Computed values

hexagonal Al₃Ag₂Sr (space group P6/mmm, no. 191) was studied in DFT-r2SCAN, where its V/N equals 20.2 Å3/atom.
Within DFT-r2SCAN, tetragonal Mn₃V₂Ti (space group P4/mmm, no. 123) (remark: doubtful) is found to have a total magnetic moment per atom of 0.25 Bohr magnetons per atom.
Within DFT-r2SCAN, orthorhombic AlGa₂PN₂ (space group Imm2, no. 44) is found to have a V/N of 13.8 Å3/atom.
Within DFT-PBEsol, TiNbAl (space group P63/mmc) is found to have an E_f of -0.34 eV per atom.
Within SevenNet-0 (machine-learned potential), tetragonal Zn₂HgMgSe₄ (space group I4̄2m, no. 121) is found to have a V/N of 26.2 Å3/atom.
orthorhombic Ni₂BaP₄ was studied in DFT-PBEsol, where its E_f equals -0.75 eV per atom.
MgPb2SnSe3S (space group Pm) was studied in MACE-MPA-0 (machine-learned potential), where its V/N equals 26.9 Å3/atom.
NaAgF2 (space group R-3m) was studied in DFT-r2SCAN (remark: without LO-TO splitting), where its highest optical phonon frequency at Γ equals 472 cm⁻¹.
orthorhombic ordered AlP₀.₅Sb₀.₅ (space group Pmc2₁, no. 26) (-1% biaxial strain parallel to (001)) was studied in DFT-PBEsol, where its lowest zone-center optical phonon frequency (negative if imaginary) equals 48.39 cm⁻¹, its average κL at 300 K equals 23.70 W m⁻¹ K⁻¹ and its directionally averaged lattice thermal conductivity at 300 K without isotope scattering equals 24.00 W m⁻¹ K⁻¹.
Within DFT-PBEsol, tetragonal Sn₂Au₂Ba (space group I4/mmm, no. 139) is found to have a lowest zone-center optical phonon frequency (negative if imaginary) of 44.89 cm⁻¹.
triclinic AlCuCOCl₄ (space group P1̄, no. 2) (+1% [100] uniaxial strain) was studied in r²SCAN+D3(BJ) (remark: without LO-TO splitting), where its highest optical phonon frequency at Γ equals 2165 cm⁻¹.
Within PET-MAD-S 1.6 (machine-learned potential), tetragonal RhPtB₂ (space group I4̄m2, no. 119) (at 3 GPa) is found to have a V/N of 13.1 Å3/atom.